Simulation summary

Calculations on LiGa2BrCl6 (Cc) with r2SCAN+rVV10 yield a heat of formation of -1.46 eV atom⁻¹. With r2SCAN+rVV10, we obtain for CsPaS3 (Cmcm) a heat of formation of -1.82 eV atom⁻¹.